Calculated properties

Task: estimate the HSE result for MgCdHgZnS4 (Pm, #6).
Answer: computed minimum direct band gap 2.232 eV

Task: estimate the r2SCAN+D3(BJ) result for PNO (I2_12_12_1, #24).
Answer: computed minimum direct band gap 6.364 eV

Q: What does HSE give for ZnTeO4 (P2/c, #13)?
A: The computed minimum direct band gap is 3.220 eV.

Q: What does PBE0-1/3 give for RbYS2 (R-3m, #166) (at the lattice parameters of CsYS2)?
A: The computed minimum direct band gap is 5.061 eV.

Q: What does HSE give for Sr2MgBi2 (Cmc2_1, #36)?
A: The computed minimum direct band gap is 0.991 eV.

Q: What does HSE give for ordered Sn0.75Si0.25O2 (R-3, #148)?
A: The computed minimum direct band gap is 3.166 eV and the orientationally averaged effective hole mass (harmonic average) is 1.822 m_0.

Q: What does HSE12 give for Ag2CuSbS4 (I-4, #82) (at the lattice parameters of Ag2CuAsS4)?
A: The computed minimum direct band gap is 1.562 eV.

Q: What does HSE give for BeCd4SeTe4 (R3m, #160)?
A: The computed minimum direct band gap is 1.453 eV.

Q: What does HSE give for rock salt lead(II) sulfide (+3% shear deformation between [110] and [001])?
A: The computed minimum direct band gap is 0.769 eV.
When unstrained PbS (rocksalt, Fm-3m) is measured, the smallest direct gap is 0.41 eV (300 K, direct).

Q: What does r2SCAN+rVV10 give for MgInAlO4 (R3m, #160) (uniaxially strained by -1% along [0001])?
A: The computed minimum direct band gap is 3.499 eV.

Q: What does GGA-PBEsol give for AlGa2PAs2 (I-4m2, #119) (uniaxially strained by +1% along [100])?
A: The computed minimum direct band gap is 1.201 eV.

Q: What does HSE give for Rb2KTlBr4 (P2/m, #10)?
A: The computed minimum direct band gap is 4.694 eV.